Calculated properties

wurtzite AlN [P63mc], B on Al's site next to a vacancy of N, charge 0, spin 1/2, about Cs symmetry, nucleus: Al with 4 N at 1.88 to 1.94 Å, 3.01 Å from the atom with the most spin by HSE (remark: the isotropic part lacks core polarization) -> a_iso(²⁷Al) 15.7 MHz, b(²⁷Al) = (A_∥ − A_iso)/2 0.90 MHz
corundum (Al2O3), rhodium-for-aluminum substitution (Rh_Al), charge +1, spin 1/2, about C1 symmetry, nucleus: Al with 6 O at 1.82 to 2.05 Å, 2.7 Å from the atom with the most spin by r2SCAN on HSE06 geometries (remark: the isotropic part lacks core polarization) -> a_iso(²⁷Al) 7.06 MHz, b(²⁷Al) = (A_∥ − A_iso)/2 1.33 MHz